Calculated properties

When Ga0.5In0.5As (alloy, F-43m) is measured, the band gap is 0.72 eV (polycrystal, 300 K, direct, n = 5e16 to 2.5e18 cm-3, photoconductivity).
Q: What does DFT-PBEsol give for InGaAs2 (indium gallium arsenide) (space group P3m1, #156)?
A: The calculated band gap is 0.0 eV.

Q: What does RPBE+D3 give for GeSi3O8 (space group Immm, #71) ((001) biaxial strain, ε_∥ = +2.25%, ε_⊥ = 0)?
A: The calculated smallest direct gap is 2.984 eV.